When gaseous PH2Ph (name: phenylphosphine) is calculated with r2SCAN-D4//ωB97X-D3(BJ) (remark: not checked against measurements), the ionization energy without geometry relaxation is 8.94 eV and the adiabatic ionization energy is 8.04 eV.

We ran r2SCAN on a Ga atom (bonded to 4 O; 3.14 Å from the defect) at an O vacancy holding two H (charge +2; as one H on metal and a hydroxyl; the missing O was bonded to 1 In, 2 Ga and 1 Zn; nearest metals Ga at 1.7 Å, Ga at 2.2 Å, In at 2.4 Å, Zn at 2.5 Å and Zn at 3.6 Å) in amorphous In-Ga-Zn oxide (In:Ga:Zn = 1:2:1) (remark: such values missed their lab check; a learned potential made the glass) and found that its C_Q (e²qQ/h) of ⁷¹Ga is -8.8 MHz and its EFG asymmetry parameter η is 0.28.

We ran PBEsol on r2SCAN+rVV10 geometries on a freestanding (10-10)-oriented α-Al2O3 (corundum structure, R-3c) film 12 cation layers thick (hkl in the 4.8 × 4.8 × 13.0 Å cell setting, 9 H2O/62 Å² adsorbed on each face) (remark: not checked against measurements; some molecules are loosely bound and turn easily; sensitive to the arrangement of H) and found that its absolute difference in E_vac between the top and bottom surfaces is 0.01 eV.

When an isolated system of two neutral osmium atoms (unrestricted formalism, lowest electronic state obtained) is calculated with scalar-relativistic r2SCAN, the ⟨S^2⟩ at 0.45 Å separation is 2.01, the ⟨S^2⟩ at 0.5 Å separation is 2.00, the ⟨S^2⟩ at 0.6 Å separation is 2.01, the ⟨S^2⟩ at 0.7 Å separation is 12, the ⟨S^2⟩ at 0.8 Å separation is 12 and the ⟨S^2⟩ at 0.9 Å separation is 12.

When the gas-phase reaction CH3N(CH3)CH2C(CH3)O → CH3C(CH2)O + N(CH3)2 is calculated with a collision-limit estimate on CCSD(T)//PBE0-D3(BJ) with Lindemann falloff (remark: not checked against measurements), the log10 of the upper-bound first-order rate constant (s⁻¹) at 300 °C under 100 Pa of N2 is -7.5.

We ran r2SCAN on r2SCAN+rVV10 geometries on a Ga atom (bonded to 3 C, and to N of the surface) of intact adsorbed GaMe3 on pristine AlN(10-10) (surface coverage 1.08 nm⁻²) (remark: partly dissociated, with a bond stretched by over 18%; at best metastable, as a reacted form is lower) and found that its ground-state q_Bader(Ga) is 1.36 e, its Bader charge on Ga in the core-hole state, including the charge of the hole is 1.61 e and its extra electrons in the adsorbate's Bader volumes with the core hole relative to the ground state (overestimate of charge transfer) is 0.24.

When the reaction O-H* + Si(nPr)(OMe)3 → O-Si(nPr)(OMe)2* + MeOH (first ligand exchange) on hydroxylated monoclinic HfO2(-111), with 2.3 terminal OH and 2.3 bridging OH per nm² (1.31 nm² cell) is calculated with rev-vdW-DF2//r2SCAN+rVV10 (remark: r2SCAN+rVV10 missed its lab check on barriers; a lower path may exist), the Ea (relative to the adsorbed state) is 0.68 eV, the apparent activation energy (TS relative to the separated reactants) is -1.07 eV, the reverse reaction barrier relative to the adsorbed product state is 1.25 eV and the max(Ej − Ei) over all states i and later states j of the reaction path, including the desorbed state is 1.04 eV.

We ran vdW-DF2 on C2H5SH* on an otherwise adsorbate-free Pt(111) facet (adsorbed as the whole molecule, 0.94 per square nanometre) and found that its shortest S-Pt bond length between adsorbate and surface is 2.39 Å.

When an O atom (bonded to 2 In and 2 Zn; 2.58 Å from the defect) at an O vacancy (charge +2; the missing O was bonded to 3 In and 1 Zn; nearest metals Zn at 2.1 Å, In at 2.2 Å, In at 2.8 Å, In at 2.9 Å and Ga at 3.1 Å) in amorphous indium gallium zinc oxide with an atomic ratio of In:Ga:Zn = 2:1:1 is calculated with r2SCAN (remark: not checked against measurements; a learned potential made the glass; includes a lasting rearrangement of the glass; without the cell's charged background, about 0.2 eV higher per unit of positive charge; with the core hole its sign may differ), the ΔEB(O 1s, initial state) with respect to the pristine-film O average is 0.49 eV and the O 1s binding energy shift in the initial-state approximation, relative to the same atom without the defect is 0.41 eV.

We ran CCSD(T)//ωB97X-D3(BJ) on the gas-phase dissociative electron attachment e⁻ + WHCl2 → WCl2 + H⁻ (remark: not checked against measurements; a ground state's spin is unsure) and found that its thermodynamic threshold energy at 0 K is 2.23 eV.

We ran r2SCAN on an O atom (bonded to 3 In and 1 Zn; 3.25 Å from the defect) at interstitial H (charge -1; as H on metal; nearest metals Zn at 1.7 Å, In at 1.9 Å, Zn at 2.7 Å, Ga at 2.9 Å and Zn at 3.4 Å) in amorphous In-Ga-Zn oxide (In:Ga:Zn = 1:1:2) (remark: such values missed their lab check; a learned potential made the glass; usually not the lowest form at this charge; includes a lasting rearrangement of the glass) and found that its ¹⁷O NMR quadrupolar coupling parameter C_Q is -1.10 MHz and its EFG asymmetry parameter η is 0.69.

We ran optB88-vdW//rev-vdW-DF2 on adsorbed CH3CH2CH2CH on Ru(10-11) (remark: the same calculation in rev-vdW-DF2 missed its lab check; some starts fell apart, so it may be short-lived) and found that its formation energy relative to CH4(g) and H2(g) is 1.85 eV.

When AlF adsorbed on Rh(111) is calculated with RPBE//rev-vdW-DF2 (remark: the same calculation in rev-vdW-DF2 missed its lab check), the adsorption energy E_ads (negative = bound) is -2.78 eV and the E_form (ref. Al(s), HF(g), H2(g)) is -2.72 eV.

When Cu_Al substitution at the Σ3 (112)[1-10] STGB in CsCl-type RuAl (areal solute density 1.15 atoms/nm²) is calculated with r2SCAN (remark: not checked against measurements; a lower, rearranged form isn't counted), the E_seg (best site, relative to the matching site in bulk RuAl, negative if bound) is -0.35 eV.

We ran transition-state theory on optB88-vdW//r2SCAN+rVV10 on the reaction MoCp2H2 → MoH(C5H5)2* + H* (MoCp2H2 = bis(cyclopentadienyl)dihydridomolybdenum) on clean (001) surface of C54-type TiSi2 (lateral cell area 1.57 nm², under 10 Pa of gas) (remark: r2SCAN+rVV10 missed its lab check on sticking probabilities; a higher saddle may lie on the way; a structure isn't fully relaxed; the slab has a lower form) and found that its log10 kr (reverse reaction, kr in s⁻¹) at 250 °C is 9.5.

We ran transition-state theory on r2SCAN+rVV10 (no better than guessing on published processes) on the initial uptake of tetrakis(dimethylamido)hafnium after the inhibitor acetic acid (100 Pa; a full layer wherever it stays) on bare Cu(111) versus amorphous SiO2 with 4.1 OH per nm² (precursor at 10 Pa) (remark: this method missed its lab check on sticking probabilities; first steps on ideal surfaces, not a film's selectivity; one patch of a glass that a learned potential made; the limits are for a further step that takes 1 s or no time; the slab has a lower form; this approach missed its lab check on selectivity; uptake on Cu(111) is rough; uptake on SiO2 is rough) and found that its lower bound on log10(r_uptake on Cu(111) / r_uptake on SiO2) at 150 °C is -16.0, its lower bound on log10(r_uptake on Cu(111) / r_uptake on SiO2) at 250 °C is -13.4, its upper bound of log_10(r_Cu(111)/r_SiO2), r = uptake rate, at 150 °C is -5.3 and its upper bound of log_10(r_Cu(111)/r_SiO2), r = uptake rate, at 250 °C is -4.3.